Simulation summary

Task: estimate the LDA result for a two-dimensional crystal of ordered PtS0.25SeTe0.75 (Pm) (1 layer) (remark: doubtful).
Answer: conduction band minimum below the vacuum level 4.7 eV

Task: estimate the r²SCAN+rVV10 result for the (100) surface of YTaO4 (Pmn21) (3.5 Å film).
Answer: conduction band minimum below the vacuum level 2.1 eV

Task: estimate the HISS result for the (100) surface of SrCaMgAsSb (Cmc21) (9.0 Å film).
Answer: conduction band minimum below the vacuum level 2.8 eV

Q: What does LDA give for a two-dimensional crystal of MgPSe3 (R-3) (2 layers)?
A: The conduction band minimum below the vacuum level is 4.1 eV.

Task: estimate the r²SCAN+rVV10 result for SrTa2O6 (010) (C2/m) (7.7 Å film).
Answer: conduction band minimum below the vacuum level 2.4 eV

Q: What does HISS give for BaFeTeO6 (11-20) (P312) (5.1 Å film)?
A: The conduction band minimum below the vacuum level is 4.9 eV.

Task: estimate the HSE06 result for SrPdTe (110) (I41md) (9.4 Å film).
Answer: conduction band minimum below the vacuum level 2.9 eV

Task: estimate the HSE06 result for CeSF (001) (P4/nmm) (13.8 Å film) (remark: doubtful).
Answer: conduction band minimum below the vacuum level 5.0 eV

Q: What does LDA give for KScS2 (11-20) (R-3m) (9.5 Å film)?
A: The conduction band minimum below the vacuum level is 3.0 eV.

Q: What does TASK give for PbB2Se4 (100) (I422) (7.4 Å film)?
A: The conduction band minimum below the vacuum level is 3.2 eV.

Task: estimate the HSE06 result for a two-dimensional crystal of HfZrTiS6.
Answer: conduction band minimum below the vacuum level 5.3 eV

Task: estimate the HSE06 result for a (010) surface slab of Ba3In2Bi4 (about 7 Å thick (on the ordered crystal's own axes), with Al for the outermost In).
Answer: conduction band minimum below the vacuum level 2.9 eV